First-principles data

Formula  Symmetry  Case  Method  Remark  Result
Au  Fm-3m, #225  substitutional niobium  r²SCAN  the same calculation in PBEsol missed its lab check  elastic dipole P, with Pij = P δij (positive for expansion of the host) 0.6 eV
cubic diamond (C)  -  substitutional rhodium, most favourable atomic arrangement for each defect charge  HSE  -  isotropic elastic dipole in charge state +1 with the Fermi level at the VBM (positive for lattice expansion) 33.5 eV
fcc Pt  -  substitutional indium  RPBE  the same calculation in PBEsol missed its lab check  elastic dipole P, with Pij = P δij (positive for expansion of the host) 5.8 eV
Mg1 O1  Fm-3m, #225  lithium interstitial, in the lowest-energy configuration along its migration path  HSE  not checked against measurements  isotropic elastic dipole in charge state +1 with the Fermi level at the VBM (positive for lattice expansion) 8.9 eV
Nb  Im-3m, #229  substitutional gold  RPBE  the same calculation in PBEsol missed its lab check  elastic dipole P, with Pij = P δij (positive for expansion of the host) -1.5 eV
diamond-cubic Ge  Fd-3m  interstitial Pt, in the lowest form on its migration path  r²SCAN  this method missed its lab check  elastic dipole P at charge 0, with Pij = P δij (positive for expansion of the host) 7.9 eV
zinc-blende InP  F-43m  As on In's site, in its lowest form at each charge  r²SCAN  -  isotropic elastic dipole in charge state +1 with the Fermi level at the VBM (positive for lattice expansion) -1.1 eV
rocksalt TiN  -  niobium on the titanium site  RPBE  not checked against measurements  elastic dipole P, with Pij = P δij (positive for expansion of the host) 4.4 eV
Ta  Im-3m  Be on Ta's site  GGA-PBEsol  this method missed its lab check  elastic dipole P, with Pij = P δij (positive for expansion of the host) -8.3 eV
fluorite-type CoSi2  Fm-3m  Ir on Co's site  r²SCAN  not checked against measurements  elastic dipole P, with Pij = P δij (positive for expansion of the host) 9.9 eV
zincblende GaP  F-43m, #216  aluminum–vacancy complex (Al(Ga)–V(Ga)), in the lowest-energy configuration along its migration path  HSE  a rival form or path lies close; not checked against measurements  isotropic elastic dipole in charge state -3 with the Fermi level at the VBM (positive for lattice expansion) -6.3 eV
zincblende GaAs  -  copper–hydrogen complex (Cu(Ga)–H(i)), most favourable atomic arrangement for each defect charge  r²SCAN  -  isotropic elastic dipole in charge state -1 with the Fermi level at the VBM (positive for lattice expansion) 2.1 eV
zincblende Si0.5Ge0.5  -  cobalt on the silicon site, ordered alloy, lowest-energy configuration for each charge state  DD-r²SCAN  not checked against measurements  isotropic elastic dipole in charge state -2 with the Fermi level at the VBM (positive for lattice expansion) 0.4 eV
c-BN  -  iron on the boron site, most favourable atomic arrangement for each defect charge  r²SCAN  not checked against measurements  isotropic elastic dipole in charge state +1 with the Fermi level at the VBM (positive for lattice expansion) 18.7 eV
Rh  Fm-3m, #225  monovacancy  RPBE  the same calculation in PBEsol missed its lab check  elastic dipole P, with Pij = P δij (positive for expansion of the host) -7.3 eV
B2 NiAl  Pm-3m, #221  silicon on the aluminum site  RPBE  not checked against measurements  elastic dipole P, with Pij = P δij (positive for expansion of the host) -2.1 eV
B2 RuAl  Pm-3m, #221  zirconium on the aluminum site  GGA-PBEsol  not checked against measurements  elastic dipole P, with Pij = P δij (positive for expansion of the host) 10.8 eV
body-centered cubic W  -  substitutional gallium  GGA-PBEsol  this method missed its lab check  elastic dipole P, with Pij = P δij (positive for expansion of the host) -2.6 eV
3C-SiC  -  germanium on the silicon site, most favourable atomic arrangement for each defect charge  r²SCAN  not checked against measurements  elastic dipole P at charge 0, with Pij = P δij (positive for expansion of the host) 4.2 eV
Al  Fm-3m, #225  substitutional rhodium  RPBE  the same calculation in PBEsol missed its lab check  elastic dipole P, with Pij = P δij (positive for expansion of the host) -4.4 eV
fcc Ag  -  substitutional gallium  GGA-PBEsol  this method missed its lab check  elastic dipole P, with Pij = P δij (positive for expansion of the host) -0.6 eV
diamond cubic Si  -  technetium interstitial, most favourable atomic arrangement for each defect charge  DD-r²SCAN  -  isotropic elastic dipole in charge state -1 with the Fermi level at the VBM (positive for lattice expansion) 0.0 eV
bcc Mo  -  substitutional manganese  r²SCAN  the same calculation in PBEsol missed its lab check  elastic dipole P, with Pij = P δij (positive for expansion of the host) -3.1 eV
cuprite Cu2O  -  nitrogen on the oxygen site, most favourable atomic arrangement for each defect charge  DD-r²SCAN  not checked against measurements  isotropic elastic dipole in charge state -1 with the Fermi level at the VBM (positive for lattice expansion) -1.7 eV